monoclinic UB4O8 (space group C2/c, #15) was studied in r2SCAN+U shifted to the HSE06 gap, where its onset of direct absorption at 1 per μm equals 3.20 eV, its computed onset above band gap equals 0.36 eV, its onset of direct absorption at 10 per μm equals 5.74 eV, its direct absorption at 589 nm equals 0.00 per μm and its efficiency of an ideal solar cell 0.5 μm thick by direct absorption equals 2.7 %.
monoclinic LaLu3S6 (space group P21/m, #11) was studied in r2SCAN, where its elastic constant (C11) equals 130 GPa, its elastic constant (C12) equals 38.9 GPa, its elastic constant (C13) equals 56.4 GPa, its elastic constant (C22) equals 140 GPa, its elastic constant (C23) equals 54.5 GPa and its elastic constant (C33) equals 142 GPa.
monoclinic Ba2BiTaS6 (space group C2/m, #12) was studied in r2SCAN + SOC, where its valence spin splitting equals 0.00 meV, its valence spin splitting coefficient α equals 0.00 eV Å, its conduction spin splitting equals 0.00 meV and its conduction spin splitting coefficient α equals 0.00 eV Å.
orthorhombic Cs2Ga2P2S9 (space group Pmn21, #31) was studied in r2SCAN+rVV10, where its volume equals 28.5 Å³ per atom.
Within r2SCAN, orthorhombic CaAg5Al7 (space group Imm2, #44) is found to have a colour CIELAB (L*) of 85, a colour CIELAB (a*) of 1, a colour CIELAB (b*) of -1 and a colour CIELAB (C*) of 2.
Within r2SCAN, orthorhombic LuSi (lutetium monosilicide) (space group Cmcm, #63) is found to have a computed band gap of 0.00 eV. Experimentally, it has a band gap of 0 eV (metallic, no gap).
hexagonal La3CuSiS7 (space group P63, #173) was studied in HSE06, where its computed band gap equals 2.67 eV.
Within HSE06, cubic KHgTlSe (space group F-43m, #216) is found to have a computed band gap of 1.71 eV.
6-manganese tetraphosphide (space group P-1, #2) was studied in r2SCAN, where its distance to the next valence band equals 0.02 eV.
Within r2SCAN, monoclinic Ag2BiScS4 (space group P2/m, #10) is found to have a nearest neighbours (Sc–S) of 2.63 Å, a nearest neighbours (Ag–S) of 2.70 Å and a nearest neighbours (Bi–S) of 2.79 Å.
B-type yttrium(III) oxide was studied in r2SCAN, where its electron density of states mass equals 1.3 m_e, its effective density of conduction states at 300 K equals 3.6e+19 per cm³, its distance to the next conduction band equals 0.63 eV, its hole mass equals 3.2 m_e, its hole density of states mass equals 3.8 m_e and its effective density of valence states at 300 K equals 1.9e+20 per cm³.
Within r2SCAN, orthorhombic TiIr6Al5 (space group Immm, #71) is found to have a mean interband ε2 from 800 to 2500 nm of 23.
Within r2SCAN, tetragonal CaRu2SiP (space group I4mm, #107) is found to have an interband ε2 (3 eV) of 8.7 and an interband ε2 (5 eV) of 8.6.
Within r2SCAN, Ba3MgSn3 (space group C2/m) is found to have an energy of formation of -0.75 eV per atom.
Within r2SCAN, triclinic MnPt3Ge (space group P-1, #2) is found to have a states at the Fermi level per eV per atom of its element (Mn 3d) of 0.17, a states at the Fermi level per eV per atom of its element (Pt 5d) of 0.22, a states at the Fermi level per eV per atom of its element (Ge 4s) of 0.074 and a states at the Fermi level per eV per atom of its element (Ge 4p) of 0.20.
Within r2SCAN, C14 PrMn2 is found to have a nearest neighbours (Mn–Mn) of 2.81 Å and a nearest neighbours (Pr–Mn) of 3.33 Å.
Lu2PoO2 (space group I4/mmm) was studied in r2SCAN, where its hole mass (in the ab plane) equals 0.23 m_e and its hole mass (along c) equals 13 m_e.
Within r2SCAN, cubic Ca3SiN (space group Pm-3m, #221) is found to have a magnetisation of 0.063 T and a spin polarisation at Fermi level of -47 %.
Within r2SCAN+U shifted to the HSE06 gap, monoclinic AlW2MoO8 (space group P2/c, #13) is found to have a refractive index at 589 nm (at 52° from a) of 2.33, a refractive index at 589 nm (along b) of 2.46 and a refractive index at 589 nm (at 23° from c) of 2.62.
Within r2SCAN, hexagonal WP (tungsten monophosphide) (space group P-6m2, #187) is found to have a resistivity times mean free path along worst axis of 12.3 ×10⁻¹⁶ Ω m².
Within r2SCAN+U, rhombohedral KNi3(CO3)4 (space group R32, #155) is found to have a volume of 10.3 Å³ per atom.
monoclinic Li2NpSbTe4 (space group P2/m, #10) was studied in r2SCAN+rVV10, where its net moment equals 0.00 μB per atom.
Within r2SCAN, tetragonal TiPd (space group P4/mmm, #123) is found to have a field gradient Vzz (Ti) of 0.37 ×10²¹ V/m², a field gradient's asymmetry (Ti) of 0.00, a quadrupole coupling size (Ti) of 2.21 MHz, a highest NQR line (Ti) of 0.474 MHz, a field gradient Vzz (Pd) of -0.06 ×10²¹ V/m² and a field gradient's asymmetry (Pd) of 0.00.
Within r2SCAN, rhombohedral Mg2Al3Sn (space group R-3m, #166) is found to have a states at the Fermi level per eV per atom of its element (Al 3p) of 0.30, a states at the Fermi level per eV per atom of its element (Sn 5s) of 0.068 and a states at the Fermi level per eV per atom of its element (Sn 5p) of 0.38.